Crystal & Space group & Theory & E_f [eV per atom] \\
\hline
tetragonal MgYZn2Al & I-4m2, #119 & DFT-LDA & -0.34 \\